First-principles data

compound  space group  system  theory  remark  result  lab value
antifluorite Mg₂Pb  -  uniaxial [110] strain of +2%  PBE  -  density of electronic states g(E) within roughly 0.2 eV on either side of the Fermi level 0.123 states/eV per atom; strain energy 1.570 meV atom⁻¹; uniaxial stress (tension positive) 0.896 GPa  -
ruthenium platinum nickel germanide (RuPtNi₂Ge₄)  Pm  +2.4% isotropic strain within the (001) plane  PBE  -  density of electronic states g(E) within roughly 0.2 eV on either side of the Fermi level 0.327 states/eV per atom  -
Fe₂PCl  -  2D sheet, in the unit cell of Fe₂AsCl  PBEsol  -  density of electronic states g(E) within roughly 0.2 eV on either side of the Fermi level 0.748 states/eV per atom; DOS spin polarization near EF -10.11 %; largest local spin magnetic moment μ_spin 2.047 Bohr magnetons  -
AuCuIn2Sn4  P-3m1  -0.8% biaxial strain in the (10-10) plane  r2SCAN  -  density of electronic states g(E) within roughly 0.2 eV on either side of the Fermi level 0.343 states/eV per atom; strain energy 0.646 meV atom⁻¹; half-trace of the in-plane stress tensor (compression negative) -0.494 GPa  -
cubic ZrN  -  -  optB88-vdW  -  density of electronic states g(E) within roughly 0.2 eV on either side of the Fermi level 0.339 states/eV per atom; mean Fermi speed 10.08 10⁵ m/s  -
platinum nickel germanide (PtNiGe₂)  P2₁/m  -  SCAN  -  density of electronic states g(E) within roughly 0.2 eV on either side of the Fermi level 0.342 states/eV per atom  -
Pt₂Ti₂GeSi₃  Pm  -  r2SCAN+rVV10  -  density of electronic states g(E) within roughly 0.2 eV on either side of the Fermi level 0.563 states/eV per atom  -
Tl  P63/mmc  -  LDA  -  density of electronic states g(E) within roughly 0.2 eV on either side of the Fermi level 0.406 states/eV per atom; Drude ħω_p (rms average over x, y and z) 7.989 eV; free-carrier plasma energy in the ab plane 7.473 eV; intraband plasma frequency ωp (E ∥ c) 8.932 eV; direction-averaged ρλ 10.59 10⁻¹⁶ Ω m²; ρλ figure of merit for basal-plane transport 12.09 10⁻¹⁶ Ω m²  -
tin tungsten sulfide (SnWS₄)  P2/m  3 GPa  LDA  -  density of electronic states g(E) within roughly 0.2 eV on either side of the Fermi level 0.297 states/eV per atom  -
Ta2WMoP4  Pmm2  -1% uniaxial strain along [100]  r2SCAN  -  density of electronic states g(E) within roughly 0.2 eV on either side of the Fermi level 0.426 states/eV per atom; strain energy 1.193 meV atom⁻¹; uniaxial stress (tension positive) -2.537 GPa  -
Zn₆AlBi intermetallic  R3̄m  -  r2SCAN  -  density of electronic states g(E) within roughly 0.2 eV on either side of the Fermi level 0.342 states/eV per atom  -
HfZr  R-3m  at 3 GPa  rev-vdW-DF2  -  density of electronic states g(E) within roughly 0.2 eV on either side of the Fermi level 1.437 states/eV per atom; mean Fermi speed 4.815 10⁵ m/s; enthalpy relative to the P6̄m2 phase 57.31 meV atom⁻¹  -
hafnium vanadium oxide (HfVO₄)  P4/mmm  9 GPa  PBEsol  -  density of electronic states g(E) within roughly 0.2 eV on either side of the Fermi level 0.335 states/eV per atom; DOS spin polarization near EF 100 %; largest local spin magnetic moment μ_spin 1.066 Bohr magnetons  -
Mn3GaN  Pm-3m  +1% biaxial strain in the (001) plane  PBEsol  -  density of electronic states g(E) within roughly 0.2 eV on either side of the Fermi level 0.734 states/eV per atom; DOS spin polarization near EF -30.02 %; largest local spin magnetic moment μ_spin 1.003 Bohr magnetons  unstrained Mn3GaN (cubic, Pm-3m): ordered moment = 2.34 μB (for Mn, 4.2 K)
strontium gallium silicide (SrGaSi₂)  P4/mmm  0.5 GPa  MS2  -  density of electronic states g(E) within roughly 0.2 eV on either side of the Fermi level 0.523 states/eV per atom  -
platinum palladium titanium germanide (PtPdTi₂Ge₄)  Pm  -  PBE  -  density of electronic states g(E) within roughly 0.2 eV on either side of the Fermi level 0.480 states/eV per atom  -
Mn₃Co₃Pt₂ intermetallic  P4mm  +2.4% [110] uniaxial strain, lateral dimensions fixed  PBE  not the ground state  density of electronic states g(E) within roughly 0.2 eV on either side of the Fermi level 0.909 states/eV per atom; DOS spin polarization near EF -39.30 %; largest local spin magnetic moment μ_spin 3.558 Bohr magnetons; strain energy 6.002 meV atom⁻¹; uniaxial stress (tension positive) 5.611 GPa  -
tantalum chromium carbide (Ta₂CrC₃)  Immm  -  TPSS  -  density of electronic states g(E) within roughly 0.2 eV on either side of the Fermi level 0.267 states/eV per atom; DOS spin polarization near EF -0.69 %; largest local spin magnetic moment μ_spin 2.202 Bohr magnetons  -
YGa₂ intermetallic  P6/mmm  -  revTPSS  -  density of electronic states g(E) within roughly 0.2 eV on either side of the Fermi level 0.409 states/eV per atom; mean Fermi speed 6.523 10⁵ m/s  -
FePtNi intermetallic  P3m1  +2% isotropic strain within the (0001) plane  PBEsol  -  density of electronic states g(E) within roughly 0.2 eV on either side of the Fermi level 0.913 states/eV per atom; mean Fermi speed 3.816 10⁵ m/s; DOS spin polarization near EF -59.38 %; largest local spin magnetic moment μ_spin 2.847 Bohr magnetons; strain energy 12.94 meV atom⁻¹; half-trace of the in-plane stress tensor (compression negative) 8.313 GPa  -
GdIr3  Pm-3m  -  PBEsol+U  -  density of electronic states g(E) within roughly 0.2 eV on either side of the Fermi level 1.020 states/eV per atom; mean Fermi speed 4.302 10⁵ m/s; DOS spin polarization near EF 7.21 %; largest local spin magnetic moment μ_spin 6.997 Bohr magnetons  -
PtPd2NiSi2  P-4m2  +1.5% biaxial strain in the (100) plane  PBEsol  -  density of electronic states g(E) within roughly 0.2 eV on either side of the Fermi level 0.544 states/eV per atom; strain energy 4.387 meV atom⁻¹; half-trace of the in-plane stress tensor (compression negative) 2.847 GPa  -
cobalt indium germanide (Co₄InGe)  P6̄m2  -  PW91  -  density of electronic states g(E) within roughly 0.2 eV on either side of the Fermi level 1.731 states/eV per atom; DOS spin polarization near EF -64.00 %; largest local spin magnetic moment μ_spin 1.292 Bohr magnetons  -
aluminum phosphide (AlP)  P6₃/mmc  -  PBEsol  -  density of electronic states g(E) within roughly 0.2 eV on either side of the Fermi level 0.168 states/eV per atom  -
InAlNSb  R3m  -1% biaxial strain in the (0001) plane  LDA  -  density of electronic states g(E) within roughly 0.2 eV on either side of the Fermi level 0.281 states/eV per atom; half-trace of the in-plane stress tensor (compression negative) -1.189 GPa  -
hexagonal FeNiGe  -  +2.4% isotropic strain within the (112̄0) plane  TPSS  -  density of electronic states g(E) within roughly 0.2 eV on either side of the Fermi level 0.559 states/eV per atom; DOS spin polarization near EF -27.24 %; largest local spin magnetic moment μ_spin 2.413 Bohr magnetons  -
MgAl₂CGe  P3m1  uniaxial [0001] strain of -1.2%  r2SCAN  -  density of electronic states g(E) within roughly 0.2 eV on either side of the Fermi level 0.108 states/eV per atom; strain energy 0.919 meV atom⁻¹; uniaxial stress (tension positive) -1.594 GPa  -
InCuNiSn intermetallic  Pmn2₁  in the unit cell of AgCuNiSn  PBE  -  density of electronic states g(E) within roughly 0.2 eV on either side of the Fermi level 0.375 states/eV per atom  -
TiMo intermetallic  Cmmm  shear strain of +2.4% between the [100] and [010] directions  PBE  -  density of electronic states g(E) within roughly 0.2 eV on either side of the Fermi level 1.225 states/eV per atom; mean Fermi speed 4.335 10⁵ m/s; strain energy 1.330 meV atom⁻¹; shear component of the stress tensor 1.177 GPa  -
FePt₄Ni₃ intermetallic  P4mm  -  PBEsol  -  density of electronic states g(E) within roughly 0.2 eV on either side of the Fermi level 1.154 states/eV per atom; DOS spin polarization near EF -48.33 %; largest local spin magnetic moment μ_spin 3.052 Bohr magnetons  -
Ga₂NP  P3m1  -  RPBE  -  density of electronic states g(E) within roughly 0.2 eV on either side of the Fermi level 0.082 states/eV per atom  -
ruthenium niobium vanadium nitride (Ru₂NbVN₄)  Cm  -1.2% isotropic strain within the (001) plane  rev-vdW-DF2  -  density of electronic states g(E) within roughly 0.2 eV on either side of the Fermi level 0.498 states/eV per atom  -